1. CuCdAl2Si3BN8 (Pc, no. 7): HSE06 hybrid DFT volume 9.8 Å3/atom
2. K2VSeO5F (P2_1/c, no. 14): HSE06 hybrid DFT theoretical minimum direct band gap 4.73 eV, bandgap calculated with spin–orbit coupling (SOC) 4.67 eV
3. orthorhombic silicon disulfide: r2SCAN meta-GGA bulk modulus B 11 GPa
4. SrCu3O4 (Pm-3n, no. 223): r2SCAN+U volume 11.4 Å3/atom